First-principles data

When initially clean anatase TiO₂(001) after adsorption of 10.9 HCl/nm² (1.28 nm² surface cell) is calculated with r2SCAN+rVV10 (remark: a rebuilt layer, which a real surface needn't reach; the starting surface has a lower form), the Q_Bader (mean) of added H bound to 1 O is 0.63 e and the average H-O distance for added H with 1 bonded O neighbors is 0.989 Å.